Computed values

formula  space group  case  method  result
Mn3AlAs3  P42/mnm  -  r2SCAN+rVV10  density 4.73 g/cm³; ΔE vs. competing phases 66 meV/atom; crystal binding energy relative to isolated atoms 3.73 eV per atom
As2MgO6  P-31m  -  r2SCAN+rVV10  net spin moment 0.0 μB per atom
K15BiO4(PO4)4  I-4  -  r2SCAN  net spin moment 0.0 μB per atom
VN  P63/mmc  (10-14) surface  r2SCAN  surface formation energy 3.0 J/m^2
InN4Sc3  P4/nmm  -  r2SCAN  density 5.43 g/cm³; ΔE vs. competing phases 50 meV/atom; crystal binding energy relative to isolated atoms 5.81 eV per atom
SSb2Se3Sn  P2_1/m  -  r2SCAN+rVV10  net spin moment 0.0 μB per atom
H7LuMgTi  Pm  -  r2SCAN+rVV10  net spin moment 0.0 μB per atom
Cu2InLaO5  Pna2_1  -  r2SCAN  maximum local moment m_max 0.64 Bohr magnetons; μ_0M_s 0.00 T; energy of the lowest non-ferromagnetic order relative to the ferromagnetic state -1 meV per magnetic atom